Simulation summary

SrRuIrSi2 [#119], molybdenum substitutional on ruthenium, substituted fraction x = 1/5 by LDA → density of states within about 0.4 eV of the Fermi level 0.441 states/eV per atom
CdZnGeO4 [Imma], Sb substituting for Zn, 1 in 4 by PBEsol → calculated widest gap near the Fermi level 0.757 eV, calculated gap between filled and empty levels 0.000 eV
B20 PtAl, silicon substitutional on platinum, with 6.25% silicon by HSE06 → density of states within about 0.4 eV of the Fermi level 0.176 states/eV per atom
CaLa4Te5 [#87], neutral carbon in an interstitial position, periodic cell with 30 atoms by SOGGA → density of states within about 0.4 eV of the Fermi level 0.501 states/eV per atom
Hf3PtS8 [#10] by MACE-MPA-0+D3(BJ) (machine-learned potential) (remark: without LO-TO splitting) → highest zone-center phonon 335 cm-1
Mg2Zr2Ti(110) [#139], film thickness 6.4 Å by r2SCAN → density of states within about 0.2 eV of the Fermi level 1.280 states/eV per atom
B2PSb [#160] by HLE16 → calculated smallest direct gap 1.509 eV
Ga2Al2NP3 [#156], neutral nitrogen-on-aluminum antisite (next to 4 P), periodic cell with 32 atoms by r2SCAN (remark: doubtful) → net spin moment of the cell 0.124 μB, largest spin moment on one atom 0.016 μB
L12 MnPt3 [#221], palladium substitutional on manganese, substituted fraction x = 1/8 by LDA (remark: doubtful: it includes the strain energy of another functional's geometry) → substitution energy 1.08 eV
Bi2O2Se(100) [#15], film thickness 16.5 Å by r2SCAN → electron affinity 2.88 eV
Zr6PdIn [I4/mmm], (100) surface, 4.4 Å film by HSE06 → density of states within about 0.2 eV of the Fermi level 0.704 states/eV per atom
β-BeH2O2, gold substitutional on beryllium, substituted fraction x = 1/8 by MGGAC → net spin moment of the cell 1.001 μB, largest spin moment on one atom 0.549 μB